LDA run on HfZrS3Te (space group Cm), +0.75% biaxial strain in the (100) plane finished: D(E) averaged from about 0.2 eV below to about 0.2 eV above E_F = 0.097 states/eV per atom
r2SCAN+SOC run on BaZnCd (space group C2/m), same cell size and shape as BaZnIn finished: D(E) averaged from about 0.2 eV below to about 0.2 eV above E_F = 0.626 states/eV per atom
r2SCAN run on AgAl4 (space group C2/m), same cell size and shape as AgZn4 finished: D(E) averaged from about 0.2 eV below to about 0.2 eV above E_F = 0.332 states/eV per atom, Drude ħω_p (rms average over x, y and z) = 9.236 eV, orientation-averaged ρλ product = 7.186 10⁻¹⁶ Ω m²
rSCAN run on Ni2AuPb (space group P4/mmm) finished: D(E) averaged from about 0.2 eV below to about 0.2 eV above E_F = 0.494 states/eV per atom, Fermi velocity averaged over the Fermi surface = 4.446 10⁵ m/s
r2SCAN run on ordered TiSi0.5Sn0.5 (space group I-4m2), same cell size and shape as Ti2AlSn finished: D(E) averaged from about 0.2 eV below to about 0.2 eV above E_F = 0.815 states/eV per atom, Fermi velocity averaged over the Fermi surface = 3.067 10⁵ m/s, Drude ħω_p (rms average over x, y and z) = 3.901 eV, in-plane Drude plasma frequency = 3.668 eV, c-axis Drude plasma frequency = 4.328 eV, orientation-averaged ρλ product = 13.17 10⁻¹⁶ Ω m²
LDA run on TiNbWAl (space group P4mm), at 5 GPa finished: D(E) averaged from about 0.2 eV below to about 0.2 eV above E_F = 0.520 states/eV per atom, Fermi velocity averaged over the Fermi surface = 3.010 10⁵ m/s
HSE06 run on TiTaCu (space group P4/nmm), at 6 GPa finished: D(E) averaged from about 0.2 eV below to about 0.2 eV above E_F = 0.701 states/eV per atom
r2SCAN+SOC run on VFe2 (space group Immm) (remark: doubtful) finished: D(E) averaged from about 0.2 eV below to about 0.2 eV above E_F = 0.435 states/eV per atom, largest atomic spin magnetic moment = 2.593 μ_B, maximum absolute site-resolved orbital moment m_orb = 0.043 μ_B
optB88-vdW run on Sc2Ti3N4 (space group P-3m1) (remark: doubtful) finished: D(E) averaged from about 0.2 eV below to about 0.2 eV above E_F = 0.445 states/eV per atom
r2SCAN run on W2AlNi (space group Pmm2), same cell size and shape as W2IrNi finished: D(E) averaged from about 0.2 eV below to about 0.2 eV above E_F = 0.842 states/eV per atom, Fermi velocity averaged over the Fermi surface = 2.730 10⁵ m/s, Drude ħω_p (rms average over x, y and z) = 4.222 eV, orientation-averaged ρλ product = 9.702 10⁻¹⁶ Ω m²
r2SCAN run on InSbNAs (space group R3m), same cell size and shape as InGaNAs finished: D(E) averaged from about 0.2 eV below to about 0.2 eV above E_F = 0.318 states/eV per atom
HSEsol run on BaSbAs (space group Amm2), at 1.5 GPa (remark: doubtful) finished: D(E) averaged from about 0.2 eV below to about 0.2 eV above E_F = 0.235 states/eV per atom
r2SCAN run on MgCuZn2 (space group P63/mmc) finished: D(E) averaged from about 0.2 eV below to about 0.2 eV above E_F = 0.219 states/eV per atom
BEEF-vdW run on YCuGe (space group P63mc) finished: D(E) averaged from about 0.2 eV below to about 0.2 eV above E_F = 0.222 states/eV per atom
PBEsol run on In2Al2As3Bi (space group R3m) finished: D(E) averaged from about 0.2 eV below to about 0.2 eV above E_F = 0.163 states/eV per atom
r2SCAN run on InSn (space group P4/mmm), at 4 GPa finished: D(E) averaged from about 0.2 eV below to about 0.2 eV above E_F = 0.462 states/eV per atom, Fermi velocity averaged over the Fermi surface = 12.68 10⁵ m/s
PBEsol run on NbAuAl (space group P-6m2) finished: D(E) averaged from about 0.2 eV below to about 0.2 eV above E_F = 0.636 states/eV per atom, Fermi velocity averaged over the Fermi surface = 2.882 10⁵ m/s, Drude ħω_p (rms average over x, y and z) = 3.151 eV, in-plane Drude plasma frequency = 3.292 eV, c-axis Drude plasma frequency = 2.850 eV, orientation-averaged ρλ product = 15.85 10⁻¹⁶ Ω m²
HSE06 run on RhPdAs (space group F-43m) finished: D(E) averaged from about 0.2 eV below to about 0.2 eV above E_F = 0.402 states/eV per atom, Fermi velocity averaged over the Fermi surface = 5.723 10⁵ m/s
PBEsol run on RhPt3 (space group Pmmm) finished: D(E) averaged from about 0.2 eV below to about 0.2 eV above E_F = 1.837 states/eV per atom, Fermi velocity averaged over the Fermi surface = 3.220 10⁵ m/s, Drude ħω_p (rms average over x, y and z) = 7.895 eV, orientation-averaged ρλ product = 3.521 10⁻¹⁶ Ω m²
PBEsol run on LaAgAs (space group P-6m2) finished: D(E) averaged from about 0.2 eV below to about 0.2 eV above E_F = 0.796 states/eV per atom, Fermi velocity averaged over the Fermi surface = 3.184 10⁵ m/s, Hill shear modulus = 45.84 GPa, E_VRH = 116.3 GPa, Drude ħω_p (rms average over x, y and z) = 3.376 eV, in-plane Drude plasma frequency = 3.339 eV
TASK run on TiCr5 (space group C2/m), biaxial ε_∥ = -2.4%, (010) plane finished: D(E) averaged from about 0.2 eV below to about 0.2 eV above E_F = 0.599 states/eV per atom
HLE17 run on SnSi3 (space group P-6m2), on the lattice of GeSi3 finished: D(E) averaged from about 0.2 eV below to about 0.2 eV above E_F = 0.090 states/eV per atom
HISS run on YTaGe (space group P4/nmm) finished: D(E) averaged from about 0.2 eV below to about 0.2 eV above E_F = 0.793 states/eV per atom
MGGAC run on FePdCu2 (space group P4mm), +2% uniaxial strain along [100] finished: D(E) averaged from about 0.2 eV below to about 0.2 eV above E_F = 0.515 states/eV per atom, Fermi velocity averaged over the Fermi surface = 4.733 10⁵ m/s, spin polarization P close to the Fermi level = -47.50 %, largest atomic spin magnetic moment = 3.204 μ_B